Simulation summary

C₁₃H₁₃NO in P1̄, no. 2 was studied in r2SCAN+rVV10, where its shear modulus equals 5.7 GPa, its modulus of elasticity equals 15.0 GPa, its Poisson's ratio (μ) equals 0.31, its ρ equals 1.36 g/cm3, its bulk modulus under hydrostatic loading equals 12.4 GPa and its universal anisotropy index A^U equals 4.2.